Compound  Space group  System  Theory  Remark  Result
SrNiAuCd  R3m, No. 160  -  GGA-PBEsol  -  density of electronic states g(E) within roughly 0.2 eV on either side of the Fermi level 0.497 states/eV per atom; mean Fermi speed 5.370 10⁵ m/s; G_Hill 22.58 GPa; Hill-averaged Young's modulus 59.37 GPa; c11 107.8 GPa; c12 56.93 GPa
Mo2Ru3Ni  P3m1, No. 156  -  r²SCAN  -  lattice parameter along the a axis 2.721 Å; lattice parameter c 12.89 Å; D_calc 11.12 g/cm3; average nearest-neighbor distance 2.632 Å; minimum first-shell coordination distance d_min of Ru 2.570 Å; longest Ru–X distance (X = first-shell neighbor) 2.737 Å
Ga5AlN6  Cmmm, No. 65  +2% biaxial strain in the (001) plane  MACE-MPA-0 (machine-learned potential)  -  average volume per atom 9.7 Å^3/atom
CuNiGe3O8  Cm  -2.25% biaxial strain in the (100) plane, other dimensions held  HSE06  doubtful: two programs disagree under PBEsol  energy relative to the unstrained structure 17.16 meV/atom
TiCuGa2  P4/mmm, No. 123  -  BLYP  -  formation energy -0.24 eV/atom
CaTl2O2  R-3m, No. 166  -  r2SCAN+D3(BJ)  -  harmonic mean of the directional hole effective masses 0.718 m₀
Ba3Pd3Zn3AlSi2  Cm  -  MACE-MPA-0 (machine-learned potential)  -  formation energy -0.49 eV/atom
RuCo2NiSi8  P4/mmm, No. 123  +3% biaxial strain in the (001) plane, other dimensions held  PET-OMat-S (machine-learned potential)  -  energy relative to the unstrained structure 25.41 meV/atom; avg. in-plane stress (+ = tension) 8.902 GPa
V3Zn6Al2Ga  C2/m  -  r²SCAN  -  formation energy -0.19 eV/atom
PtMnTe4  P2/m, No. 10  -  HSE12s  not the ground state  magnetic moment per atom 0.59 μB/atom
Ag2ZnSiS4  Pc, No. 7  -  HISS  -  lowest ω_opt(Γ) (< 0 if imaginary) 40.34 1/cm
Zr2NbIn  P4/mmm  -  GGA-PBEsol  doubtful  Drude plasma frequency for light polarized along c 3.072 eV; c-axis resistivity–mean free path product 20.10 10⁻¹⁶ Ω m²
Zr2TiCu  P4/mmm  +3% biaxial strain in the (100) plane, other dimensions held  HSE06  -  lowest ω_opt(Γ) (< 0 if imaginary) 109.2 1/cm
Hg2SiSe2S2  P1, No. 1  -  PBEsol+D3(BJ)  doubtful: it includes the strain energy of another functional's geometry  E_mix (ref. Hg2SiS4 and Hg2SiSe4, both I-4) 1.457 meV/atom
VNi5  C2/m, No. 12  +1% uniaxial strain along [001]  LDA  -  density of electronic states g(E) within roughly 0.2 eV on either side of the Fermi level 1.038 states/eV per atom
Zr3In  P6_3/mmc, No. 194  -  PET-OMAD-S (machine-learned potential)  without LO-TO splitting  top zone-centre optical mode 192 1/cm